{"compound": "tetragonal FeCuLuBaO₅", "space_group": "P4mm, tetragonal", "system": "-0.75% strain applied along the [110] axis", "method": "DFT-r2SCAN", "remark": "not the ground state", "N(E) within ~0.2 eV of EF [states/eV per atom]": 0.110, "spin polarisation in the vicinity of the Fermi level [%]": 32.42, "largest local magnetic moment (spin contribution) [Bohr magnetons]": 3.995, "E_strained − E_unstrained [meV atom⁻¹]": 0.721, "applied uniaxial stress (σ > 0 for tension) [GPa]": -2.201}